DFT results

[a study of an altermagnet's splitting in HSE06 (with r2SCAN's k-mesh correction)] monoclinic SrOsO4 (Pc, No. 7): HSE06 mean altermagnetic band splitting = 0.030 eV
[a study of an altermagnet's splitting in HSE06 (with r2SCAN's k-mesh correction)] hexagonal V2SbI (P-6m2, No. 187) (remark: from a coarse k-mesh): HSE06 mean altermagnetic band splitting = 0.078 eV
[a test of r2SCAN+rVV10's magnetic order (no splitting calculated)] BaRu2O5F2 (C2): HSE06 mean altermagnetic band splitting = 0.000 eV
[a study of an altermagnet's splitting in HSE06 (with r2SCAN+U's k-mesh correction)] perovskite calcium manganite (Pnma, No. 62): HSE06 mean altermagnetic band splitting = 0.023 eV
[a test of r2SCAN+U+rVV10's magnetic order (no splitting calculated)] cubic VBr2 (vanadium(II) bromide) (Fd-3m, No. 227): HSE06 mean altermagnetic band splitting = 0.000 eV
[a study of an altermagnet's splitting in HSE06 (with r2SCAN+U's k-mesh correction)] tetragonal ZnMn2O4 (zinc manganite) (I41/a, No. 88) (remark: from a coarse k-mesh): HSE06 mean altermagnetic band splitting = 0.194 eV
[a study of an altermagnet's splitting in HSE06 (with r2SCAN+U's k-mesh correction)] monoclinic CoCrO(AsO4) (C2/c, No. 15) (remark: from a coarse k-mesh): HSE06 mean altermagnetic band splitting = 0.079 eV
[a test of r2SCAN+rVV10's magnetic order (no splitting calculated)] tetragonal Cs3MnI5 (I4/mcm, No. 140): HSE06 mean altermagnetic band splitting = 0.000 eV
[a test of r2SCAN+rVV10's magnetic order (no splitting calculated)] rhombohedral NaLa6FeI12 (R-3, No. 148): HSE06 mean altermagnetic band splitting = 0.000 eV
[a test of r2SCAN+rVV10's magnetic order (no splitting calculated)] Rb2CuCl4 (Cmce): HSE06 mean altermagnetic band splitting = 0.000 eV
[a study of an altermagnet's splitting in HSE06 (with r2SCAN+rVV10's k-mesh correction)] Cs2ZnCo2Se4 (P42/nnm) (remark: from a coarse k-mesh): HSE06 mean altermagnetic band splitting = 0.075 eV
[a study of an altermagnet's splitting in HSE06 (with r2SCAN+U's k-mesh correction)] monoclinic Cu2Ni2PdF10 (P21/c, No. 14) (remark: from a coarse k-mesh): HSE06 mean altermagnetic band splitting = 0.041 eV
[a study of an altermagnet's splitting in HSE06 (with r2SCAN+rVV10's k-mesh correction)] K2Mn2OS2 (I4/mmm): HSE06 mean altermagnetic band splitting = 0.583 eV
[a test of r2SCAN+U+rVV10's magnetic order (no splitting calculated)] tetragonal ZnMnCl4 (I-4, No. 82): HSE06 mean altermagnetic band splitting = 0.000 eV
[a test of r2SCAN+rVV10's magnetic order (no splitting calculated)] CsCoCl3 (P63/mmc): HSE06 mean altermagnetic band splitting = 0.000 eV
[a test of r2SCAN+U's magnetic order (no splitting calculated)] Ca3MnO4 (C2/m): HSE06 mean altermagnetic band splitting = 0.000 eV